Simulation summary

At the DFT (LDA) level, Hf2VS2Se3Te (Cm, monoclinic) (remark: doubtful: it includes the strain energy of another functional's geometry) shows a mixing energy relative to Hf3S2Se3Te and V3S2Se3Te in the Cm structure of 37.91 meV atom⁻¹.